Q: What does PBEsol give for Zr2Fe3W (R-3m, #166)?
A: The longitudinal speed of sound in a polycrystal is 5.499 km/s, the transverse speed of sound in a polycrystal is 2.755 km/s and the elastic Debye temperature is 376.6 K.

Task: estimate the LDA result for InAlSe3 (R3m, #160).
Answer: mean electron effective mass 0.12 m_e

Task: estimate the LDA result for D022 TiAl3 (remark: doubtful: it includes the strain energy of another functional's geometry).
Answer: formation energy -0.42 eV/atom
In experiments on it, the formation enthalpy is -142.3 kJ/mol, or -0.3687 eV/atom (γ).

Task: estimate the MS0 result for NaInAs (C2/m, #12).
Answer: hole mass (harmonic mean over directions) 0.440 m_e